Formula & System & Functional & Remark & Result \\
\hline
gaseous TaCl3(O2CH) & name: trichloro(formato)tantalum & ωB97M-V//ωB97X-D3(BJ) & not checked against measurements; a ground state's spin is unsure & adiabatic electron affinity 1.74 eV \\
gaseous Mo(CO)5(PMe3) & name: pentacarbonyl(trimethylphosphine)molybdenum & B2GP-PLYP-D3(BJ)//ωB97X-D3(BJ) & not checked against measurements; an electronic state is unsure; more diffuse functions might bind the anion more; the ion is at best metastable; a dipole-bound anion wouldn't show in this basis & adiabatic electron affinity -0.11 eV \\
gaseous AlMe2I & name: iododimethylaluminium & CCSD(T)//ωB97X-D3(BJ) & not checked against measurements & adiabatic electron affinity 0.61 eV; vertical detachment energy of the anion 1.52 eV \\
gaseous NiS & name: nickel monosulfide & PBE0-D3(BJ)//ωB97X-D3(BJ) & not checked against measurements; a ground state's spin is unsure & adiabatic electron affinity 1.72 eV \\
gaseous SbFBr & name: bromofluoroantimony & PBE0-D3(BJ)//ωB97X-D3(BJ) & not checked against measurements; a ground state's spin is unsure & adiabatic electron affinity 1.63 eV; vertical detachment energy of the anion 1.74 eV \\
gaseous Mn(CO) & name: carbonylmanganese & ωB97M-V//ωB97X-D3(BJ) & not checked against measurements; spin-contaminated & adiabatic electron affinity 0.16 eV; vertical detachment energy of the anion 1.12 eV \\
gaseous AlH2(iPr) & name: dihydrido(isopropyl)aluminium & CCSD(T)//ωB97X-D3(BJ) & not checked against measurements & adiabatic electron affinity 0.34 eV; vertical detachment energy of the anion 0.95 eV \\
gaseous InF3(CO) & name: carbonyltrifluoroindium & r²SCAN-D4//ωB97X-D3(BJ) & not checked against measurements; the ion is at best metastable & adiabatic electron affinity 2.24 eV; vertical detachment energy of the anion 3.26 eV \\
gaseous ZnMe(NMe2) & name: (dimethylamido)(methyl)zinc & CCSD(T)//ωB97X-D3(BJ) & not checked against measurements; the ion is at best metastable & adiabatic electron affinity -0.33 eV; vertical detachment energy of the anion 0.61 eV \\
gaseous AlBr2(NHMe2) & name: dibromo(dimethylamine)aluminium & ωB97M-V//ωB97X-D3(BJ) & not checked against measurements & adiabatic electron affinity 1.72 eV \\
gaseous TiCp(NMe2) & name: (cyclopentadienyl)(dimethylamido)titanium & r²SCAN-D4//ωB97X-D3(BJ) & not checked against measurements; a ground state's spin is unsure; more diffuse functions might bind the anion more & adiabatic electron affinity 0.28 eV; vertical detachment energy of the anion 0.37 eV \\
gaseous CH3CH2CCCH2 & - & ωB97M-V//ωB97X-D3(BJ) & not checked against measurements & adiabatic electron affinity 0.74 eV \\
gaseous IrH(CO) & name: carbonylhydridoiridium & r²SCAN-D4//ωB97X-D3(BJ) & not checked against measurements; includes a large, rough spin-orbit shift & adiabatic electron affinity 2.01 eV \\
gaseous HfF & name: hafnium monofluoride & r²SCAN-D4//ωB97X-D3(BJ) & not checked against measurements; more diffuse functions might bind the anion more; the ion is at best metastable & adiabatic electron affinity 0.29 eV \\
gaseous W(tBu)Cl4 & name: (tert-butyl)tetrachlorotungsten & ωB97M-V//ωB97X-D3(BJ) & not checked against measurements & adiabatic electron affinity 3.09 eV \\
gaseous Pd(allyl)2 & name: bis(allyl)palladium & r²SCAN-D4//ωB97X-D3(BJ) & not checked against measurements; the ion is at best metastable & adiabatic electron affinity 0.04 eV; vertical detachment energy of the anion 0.72 eV \\
gaseous hfac & name: the neutral radical of the hexafluoroacetylacetonato ligand & ωB97M-V//ωB97X-D3(BJ) & - & adiabatic electron affinity 4.00 eV \\
gaseous Al(O2CH)3 & name: tris(formato)aluminium & ωB97M-V//ωB97X-D3(BJ) & not checked against measurements; the ion is at best metastable & AEA (anion rearranges) -0.15 eV; vertical detachment energy of the isomerized anion 2.48 eV \\
gaseous TaF4(PMe3) & name: tetrafluoro(trimethylphosphine)tantalum & ωB97M-V//ωB97X-D3(BJ) & not checked against measurements & adiabatic electron affinity (optimised anion fragmented but still loosely held together) 1.24 eV \\
gaseous MoCl & name: molybdenum monochloride & r²SCAN-D4//ωB97X-D3(BJ) & not checked against measurements; a ground state's spin is unsure & adiabatic electron affinity 1.17 eV; vertical detachment energy of the anion 1.39 eV \\
gaseous ZrCpCl2 & name: dichloro(cyclopentadienyl)zirconium & ωB97M-V//ωB97X-D3(BJ) & not checked against measurements; a ground state's spin is unsure & adiabatic electron affinity 0.92 eV; vertical detachment energy of the anion 1.13 eV \\
gaseous MoF3 & name: molybdenum trifluoride & r²SCAN-D4//ωB97X-D3(BJ) & not checked against measurements; a ground state's spin is unsure & adiabatic electron affinity 1.17 eV; vertical detachment energy of the anion 2.23 eV \\
gaseous Si(NHtBu) & name: (tert-butylamido)silicon & B2GP-PLYP-D3(BJ)//ωB97X-D3(BJ) & not checked against measurements; a ground state's spin is unsure; the ion is at best metastable & adiabatic electron affinity 0.00 eV; vertical detachment energy of the anion 0.23 eV \\
gaseous RhCp(C2H4)2 & name: (cyclopentadienyl)bis(ethylene)rhodium & B2GP-PLYP-D3(BJ)//ωB97X-D3(BJ) & not checked against measurements; the ion is at best metastable & adiabatic electron affinity -0.21 eV; vertical detachment energy of the anion 0.46 eV \\
gaseous SnH(NHMe2) & name: (dimethylamine)hydridotin & ωB97M-V//ωB97X-D3(BJ) & not checked against measurements & adiabatic electron affinity (optimised anion fragmented but still loosely held together) 0.54 eV \\
gaseous NCl & name: nitrogen monochloride & ωB97M-V//ωB97X-D3(BJ) & not checked against measurements; the ion is at best metastable & adiabatic electron affinity 0.68 eV; vertical detachment energy of the anion 0.86 eV \\
gaseous TiCl(NMe2) & name: chloro(dimethylamido)titanium & ωB97M-V//ωB97X-D3(BJ) & not checked against measurements; a ground state's spin is unsure & adiabatic electron affinity 0.79 eV; vertical detachment energy of the anion 0.82 eV \\
gaseous AlMe2(O2CH) & name: (formato)dimethylaluminium & B2GP-PLYP-D3(BJ)//ωB97X-D3(BJ) & not checked against measurements; the ion is at best metastable & adiabatic electron affinity -0.17 eV; vertical detachment energy of the anion 1.32 eV \\
gaseous CH3OCHF & - & ωB97M-V//ωB97X-D3(BJ) & not checked against measurements & AEA (anion rearranges) 2.99 eV \\
gaseous Co(CO)(NO)(N2) & name: carbonyl(dinitrogen)(nitrosyl)cobalt & ωB97M-V//ωB97X-D3(BJ) & not checked against measurements; the double hybrid and the other functionals disagree; spin-contaminated & adiabatic electron affinity 1.20 eV; vertical detachment energy of the anion 1.56 eV \\
gaseous AlCpH2 & name: (cyclopentadienyl)dihydridoaluminium & PBE0-D3(BJ)//ωB97X-D3(BJ) & not checked against measurements; the ion is at best metastable & AEA (anion rearranges) 0.22 eV; vertical detachment energy of the isomerized anion 1.29 eV \\
gaseous SiMeF3 & name: trifluoro(methyl)silane & PBE0-D3(BJ)//ωB97X-D3(BJ) & this method's mean absolute error is over its lab check's limit; the ion is at best metastable & adiabatic electron affinity -0.82 eV \\